Computed values

According to HSE06, silicon on the zirconium site in baddeleyite (zirconium(IV) oxide) (charge +1, spin 1/2, about C1 symmetry, nucleus: Zr with 7 O at 2.03 to 2.29 Å, 2.12 Å from the atom with the most spin) (remark: the isotropic part lacks core polarization) has an anisotropic component (A∥ − A_iso)/2 of the ⁹¹Zr hyperfine tensor of 0.64 MHz.

According to HSE06, copper on the hafnium site in ordered Hf0.5Zr0.5O2 [Pc, monoclinic] (polar orthorhombic phase, Hf and Zr in alternate (001) planes, charge +2, spin 3/2, about C1 symmetry, nucleus: Zr with 7 O at 2.02 to 2.27 Å, 4.8 Å from the atom with the most spin) (remark: hardly checked against measurements for such a metal; a lower, rearranged state exists; the isotropic part lacks core polarization) has an anisotropic component (A∥ − A_iso)/2 of the ⁹¹Zr hyperfine tensor of -0.15 MHz.

At the r2SCAN on HSE06 geometries level, a vacancy of O in ZrSiO4 [I41/amd] (charge -1, spin 1/2, about Cs symmetry, nucleus: Zr with 7 O at 2.21 to 2.37 Å, with the most spin) (remark: hardly checked against measurements for such a metal; the orbital term is left out, and may be large; the isotropic part lacks core polarization; in a test radical the isotropic part was over 25% off the all-electron value) shows an anisotropic component (A∥ − A_iso)/2 of the ⁹¹Zr hyperfine tensor of 18.8 MHz.

At the DD-PBE0 on HSE06 geometries level, zirconium on the silicon site in alpha-quartz silicon(IV) oxide (charge -1, spin 1/2, about C2 symmetry, nucleus: Zr with 4 O at 2.00 to 2.02 Å, part of the defect and with the most spin) (remark: hardly checked against measurements for such a metal; a lower, rearranged state exists; the orbital term is left out, and may be large; the isotropic part lacks core polarization) shows an anisotropic component (A∥ − A_iso)/2 of the ⁹¹Zr hyperfine tensor of -4.05 MHz.